formula & space group & system & method & remark & isotropic ²⁷Al hyperfine coupling a [MHz] & axial ²⁷Al hyperfine coupling b (A∥ = a + 2b) [MHz] \\
\hline
α-Al$_2$O$_3$ & R$\bar{3}$c & Zn$_\text{Al}$-C$_\text{O}$ complex, charge 0, spin 1/2, about C1 symmetry, nucleus: Al with 5 O at 1.80 to 2.03 Å and 1 C at 2.00 Å, 2.0 Å from the atom with the most spin & PBEsol on HSE06 geometries & this charge is never the stable one; the isotropic part lacks core polarization & 20.4 & 5.17 \\